## oxygen vacancy with incorporated sulfur near the interface between amorphous HfO₂ and the amorphous In₂O₃ beneath it, 2.0 Å from interface 1 on the amorphous HfO₂ side
HISS results
remark: one site in one model; one charge is only metastable; includes a wider rearrangement of the stack; the same calculation in HSE06 missed its lab check
thermodynamic transition level ε(+2/+1) relative to the valence band maximum of amorphous In₂O₃: 4.01 eV
thermodynamic transition level ε(+2/0) relative to the valence band maximum of amorphous In₂O₃: 3.04 eV